a C dangling bond (backed by three Si, a C adatom over a second-layer C) with P in place of the C near the interface of SiO2 on the polar faces of 4H-SiC (0.4 Å into the amorphous SiO2 from interface 1, the Si face, (0001), of 4H-SiC against SiO2) was studied in HISS (remark: one site in one model; not checked against measurements), where its passivation reaction energy (negative if exothermic) exchanging atoms with black P and graphite (Fermi level at mid-gap of 4H-SiC) equals -2.40 eV.